DFT results

PBEsol (partly with r2SCAN force constants) + T-matrix and Boltzmann transport predicts that the Feᵢ defect in baddeleyite-type hafnium(IV) oxide (q = +2, S = 2/2, without phonon–carrier scattering, n_def = 1×10²⁰ cm⁻³) (remark: the same calculation in r2SCAN missed its lab check on dopants that give free carriers; the defect's scattering is probably a little low; leaves out scattering by the defect's spin or reorientation; the host's anharmonic force constants fit less well than usual; sensitive to a small gap between the defect's levels) has a mode-averaged phonon-defect scattering rate at 1.5 THz with only the interatomic force constants (IFCs) perturbed of 4.1 ns⁻¹, a mode-averaged phonon-defect scattering rate at 2 THz with only the interatomic force constants (IFCs) perturbed of 11 ns⁻¹, a mode-averaged phonon-defect scattering rate at 3 THz with only the interatomic force constants (IFCs) perturbed of 47 ns⁻¹, a mode-averaged phonon-defect scattering rate at 4 THz with only the interatomic force constants (IFCs) perturbed of 71 ns⁻¹, a mode-averaged phonon-defect scattering rate at 6 THz with only the interatomic force constants (IFCs) perturbed of 110 ns⁻¹ and a mode-averaged phonon-defect scattering rate at 8 THz with only the interatomic force constants (IFCs) perturbed of 91 ns⁻¹.

PBEsol (partly with r2SCAN force constants) + T-matrix and Boltzmann transport gives the Mgᵢ defect in cubic boron nitride (neutral charge state, defect density 1×10²⁰ cm⁻³) (remark: the same calculation in r2SCAN missed its lab check; from a small supercell, whose images affect the defect strongly) a mode-averaged phonon-defect scattering rate at 3 THz with only the interatomic force constants (IFCs) perturbed of 1.3 ns⁻¹, a mode-averaged phonon-defect scattering rate at 4 THz with only the interatomic force constants (IFCs) perturbed of 4.5 ns⁻¹, a mode-averaged phonon-defect scattering rate at 6 THz with only the interatomic force constants (IFCs) perturbed of 32 ns⁻¹, a mode-averaged phonon-defect scattering rate at 8 THz with only the interatomic force constants (IFCs) perturbed of 160 ns⁻¹, a mode-averaged phonon-defect scattering rate at 12 THz with only the interatomic force constants (IFCs) perturbed of 280 ns⁻¹ and a mode-averaged phonon-defect scattering rate at 16 THz with only the interatomic force constants (IFCs) perturbed of 240 ns⁻¹.

r2SCAN + T-matrix and Boltzmann transport predicts that the Mo(Zn) defect in zinc monoxide (ZnO) (q = +3, 1 unpaired spin, defect density 1e20 cm⁻³, without phonon-carrier scattering) (remark: this method missed its lab check on dopants that give free carriers; the defect's scattering is probably a little low; leaves out scattering by the defect's spin or reorientation) has a mode-averaged phonon-defect scattering rate at 1.5 THz with only the interatomic force constants (IFCs) perturbed of 53 ns⁻¹, a mode-averaged phonon-defect scattering rate at 2 THz with only the interatomic force constants (IFCs) perturbed of 140 ns⁻¹, a mode-averaged phonon-defect scattering rate at 3 THz with only the interatomic force constants (IFCs) perturbed of 100 ns⁻¹ and a mode-averaged phonon-defect scattering rate at 4 THz with only the interatomic force constants (IFCs) perturbed of 100 ns⁻¹.

r2SCAN + T-matrix and Boltzmann transport gives the S(O) defect in beta-gallium sesquioxide [C2/m] (3-coordinated O site (2 octahedral Ga neighbours), q = +2, off-center S, phonon–free-carrier scattering excluded, N_defect = 1×10²⁰ cm⁻³) (remark: this method missed its lab check on dopants that give free carriers; the defect's scattering is probably a little low) a mode-averaged phonon-defect scattering rate at 1.5 THz with only the interatomic force constants (IFCs) perturbed of 4.4 ns⁻¹, a mode-averaged phonon-defect scattering rate at 2 THz with only the interatomic force constants (IFCs) perturbed of 18 ns⁻¹, a mode-averaged phonon-defect scattering rate at 3 THz with only the interatomic force constants (IFCs) perturbed of 93 ns⁻¹, a mode-averaged phonon-defect scattering rate at 4 THz with only the interatomic force constants (IFCs) perturbed of 110 ns⁻¹ and a mode-averaged phonon-defect scattering rate at 6 THz with only the interatomic force constants (IFCs) perturbed of 130 ns⁻¹.

PBEsol (partly with r2SCAN force constants) + T-matrix and Boltzmann transport predicts that the Pᵢ defect in magnesium monoxide (MgO) (1E20 defects/cc, defect charge -1, free-carrier scattering off) (remark: the same calculation in r2SCAN missed its lab check on dopants that give free carriers; the defect's scattering is probably a little low) has a mode-averaged phonon-defect scattering rate at 2 THz with only the interatomic force constants (IFCs) perturbed of 14 ns⁻¹, a mode-averaged phonon-defect scattering rate at 3 THz with only the interatomic force constants (IFCs) perturbed of 120 ns⁻¹, a mode-averaged phonon-defect scattering rate at 4 THz with only the interatomic force constants (IFCs) perturbed of 440 ns⁻¹, a mode-averaged phonon-defect scattering rate at 6 THz with only the interatomic force constants (IFCs) perturbed of 420 ns⁻¹, a mode-averaged phonon-defect scattering rate at 8 THz with only the interatomic force constants (IFCs) perturbed of 230 ns⁻¹ and a mode-averaged phonon-defect scattering rate at 12 THz with only the interatomic force constants (IFCs) perturbed of 330 ns⁻¹.

HSE06 (partly with r2SCAN force constants) + T-matrix and Boltzmann transport gives the Se(O) defect in rutile tin(IV) oxide [P4₂/mnm] (1×10²⁰ cm⁻³ neutral defects, Se displaced from the lattice site after relaxation) (remark: the same calculation in r2SCAN missed its lab check) a mode-averaged phonon-defect scattering rate at 1.5 THz with only the interatomic force constants (IFCs) perturbed of 1.3 ns⁻¹, a mode-averaged phonon-defect scattering rate at 2 THz with only the interatomic force constants (IFCs) perturbed of 5.7 ns⁻¹, a mode-averaged phonon-defect scattering rate at 3 THz with only the interatomic force constants (IFCs) perturbed of 81 ns⁻¹, a mode-averaged phonon-defect scattering rate at 4 THz with only the interatomic force constants (IFCs) perturbed of 70 ns⁻¹, a mode-averaged phonon-defect scattering rate at 6 THz with only the interatomic force constants (IFCs) perturbed of 75 ns⁻¹ and a mode-averaged phonon-defect scattering rate at 8 THz with only the interatomic force constants (IFCs) perturbed of 110 ns⁻¹.

HSE06 (partly with r2SCAN force constants) + T-matrix and Boltzmann transport predicts that the B(P) defect in indium monophosphide (InP) (neutral defect with 2 unpaired electrons, concentration 1 × 10²⁰ cm⁻³) (remark: the same calculation in r2SCAN missed its lab check; leaves out scattering by the defect's spin or reorientation; rough, as its electronic state depends on the k-points) has a mode-averaged phonon-defect scattering rate at 0.5 THz with only the interatomic force constants (IFCs) perturbed of 10 ns⁻¹, a mode-averaged phonon-defect scattering rate at 1 THz with only the interatomic force constants (IFCs) perturbed of 71 ns⁻¹, a mode-averaged phonon-defect scattering rate at 1.5 THz with only the interatomic force constants (IFCs) perturbed of 35 ns⁻¹, a mode-averaged phonon-defect scattering rate at 2 THz with only the interatomic force constants (IFCs) perturbed of 46 ns⁻¹ and a mode-averaged phonon-defect scattering rate at 3 THz with only the interatomic force constants (IFCs) perturbed of 51 ns⁻¹.

r2SCAN + T-matrix and Boltzmann transport predicts that the K(Si) defect in β-trisilicon tetranitride [P6₃/m] (1×10²⁰ cm⁻³ defects in the -3 charge state, K displaced on relaxation into an interstitial–vacancy-like pair, without phonon–carrier scattering) (remark: this method missed its lab check on dopants that give free carriers; the defect's scattering is probably a little low; this method makes the pure crystal's conductivity far too high; rough, as a distortion around the defect is nearly unstable) has a mode-averaged phonon-defect scattering rate at 2 THz with only the interatomic force constants (IFCs) perturbed of 1.4 ns⁻¹, a mode-averaged phonon-defect scattering rate at 3 THz with only the interatomic force constants (IFCs) perturbed of 29 ns⁻¹, a mode-averaged phonon-defect scattering rate at 4 THz with only the interatomic force constants (IFCs) perturbed of 42 ns⁻¹, a mode-averaged phonon-defect scattering rate at 6 THz with only the interatomic force constants (IFCs) perturbed of 190 ns⁻¹, a mode-averaged phonon-defect scattering rate at 8 THz with only the interatomic force constants (IFCs) perturbed of 240 ns⁻¹ and a mode-averaged phonon-defect scattering rate at 12 THz with only the interatomic force constants (IFCs) perturbed of 210 ns⁻¹.

r2SCAN + T-matrix and Boltzmann transport gives the Cr(Al) defect in aluminium nitride (AlN) (neutral defect with 3 unpaired electrons, concentration 1 × 10²⁰ cm⁻³) (remark: this method missed its lab check; leaves out scattering by the defect's spin or reorientation) a mode-averaged phonon-defect scattering rate at 2 THz with only the interatomic force constants (IFCs) perturbed of 1.8 ns⁻¹, a mode-averaged phonon-defect scattering rate at 3 THz with only the interatomic force constants (IFCs) perturbed of 13 ns⁻¹, a mode-averaged phonon-defect scattering rate at 4 THz with only the interatomic force constants (IFCs) perturbed of 67 ns⁻¹, a mode-averaged phonon-defect scattering rate at 6 THz with only the interatomic force constants (IFCs) perturbed of 110 ns⁻¹, a mode-averaged phonon-defect scattering rate at 8 THz with only the interatomic force constants (IFCs) perturbed of 63 ns⁻¹ and a mode-averaged phonon-defect scattering rate at 12 THz with only the interatomic force constants (IFCs) perturbed of 30 ns⁻¹.

r2SCAN + T-matrix and Boltzmann transport predicts that the Fe(Al) defect in alpha-aluminum(III) oxide [R3̄c] (q = +1, S = 2/2, without phonon–carrier scattering, n_def = 1×10²⁰ cm⁻³) (remark: this method missed its lab check on dopants that give free carriers; the defect's scattering is probably a little low; leaves out scattering by the defect's spin or reorientation; the change in the bonds probably reaches beyond the atoms calculated) has a mode-averaged phonon-defect scattering rate at 2 THz with only the interatomic force constants (IFCs) perturbed of 0.12 ns⁻¹, a mode-averaged phonon-defect scattering rate at 3 THz with only the interatomic force constants (IFCs) perturbed of 0.66 ns⁻¹, a mode-averaged phonon-defect scattering rate at 4 THz with only the interatomic force constants (IFCs) perturbed of 2.3 ns⁻¹, a mode-averaged phonon-defect scattering rate at 6 THz with only the interatomic force constants (IFCs) perturbed of 15 ns⁻¹, a mode-averaged phonon-defect scattering rate at 8 THz with only the interatomic force constants (IFCs) perturbed of 38 ns⁻¹ and a mode-averaged phonon-defect scattering rate at 12 THz with only the interatomic force constants (IFCs) perturbed of 72 ns⁻¹.

PBEsol (partly with r2SCAN force constants) + T-matrix and Boltzmann transport gives interstitial Cr in 4H-SiC [P63mc] (4H polytype, charge +1, 1 unpaired electron, no free-carrier scattering, 1e20 defects/cm³) (remark: the same calculation in r2SCAN missed its lab check on dopants that give free carriers; the defect's scattering is probably a little low; leaves out scattering by the defect's spin or reorientation) a mode-averaged phonon-defect scattering rate at 2 THz with only the interatomic force constants (IFCs) perturbed of 0.041 ns⁻¹, a mode-averaged phonon-defect scattering rate at 3 THz with only the interatomic force constants (IFCs) perturbed of 0.24 ns⁻¹, a mode-averaged phonon-defect scattering rate at 4 THz with only the interatomic force constants (IFCs) perturbed of 0.84 ns⁻¹, a mode-averaged phonon-defect scattering rate at 6 THz with only the interatomic force constants (IFCs) perturbed of 7.4 ns⁻¹, a mode-averaged phonon-defect scattering rate at 8 THz with only the interatomic force constants (IFCs) perturbed of 84 ns⁻¹ and a mode-averaged phonon-defect scattering rate at 12 THz with only the interatomic force constants (IFCs) perturbed of 110 ns⁻¹.

PBEsol (partly with r2SCAN force constants) + T-matrix and Boltzmann transport gives Rh on Ge's site in zinc-blende GeSi [F-43m] (ordered model, neutral, 1 unpaired electron, 1e20 defects/cm³) (remark: the same calculation in r2SCAN missed its lab check; leaves out scattering by the defect's spin or reorientation; rough, as its electronic state depends on the k-points; the real, disordered material conducts heat much less well) a mode-averaged phonon-defect scattering rate at 0.5 THz with only the interatomic force constants (IFCs) perturbed of 0.23 ns⁻¹, a mode-averaged phonon-defect scattering rate at 1 THz with only the interatomic force constants (IFCs) perturbed of 7.1 ns⁻¹, a mode-averaged phonon-defect scattering rate at 1.5 THz with only the interatomic force constants (IFCs) perturbed of 230 ns⁻¹, a mode-averaged phonon-defect scattering rate at 2 THz with only the interatomic force constants (IFCs) perturbed of 74 ns⁻¹, a mode-averaged phonon-defect scattering rate at 3 THz with only the interatomic force constants (IFCs) perturbed of 71 ns⁻¹ and a mode-averaged phonon-defect scattering rate at 4 THz with only the interatomic force constants (IFCs) perturbed of 67 ns⁻¹.